{"formula": "polar o-phase (Pca21) Hf0.5Zr0.5O2 (101) film with 8 layers of metal ions and vacuum on both sides", "case": "polar axis c, Hf and Zr in alternate planes, with 5 H2O taken up on each face per 37 Å² cell", "xc": "r²SCAN+rVV10", "remark": "not checked against measurements; includes the effect of the field from its faces' net charge", "excess normal force per unit width per face along the 5.04 Å cell edge (positive in tension) [N/m]": -1.82, "surface excess stress per side of the slab, at right angles to the 5.04 Å cell axis (negative if compressive) [N/m]": -1.35, "absolute in-plane excess shear stress per surface parallel to the 5.04 Å cell edge [N/m]": 0.46}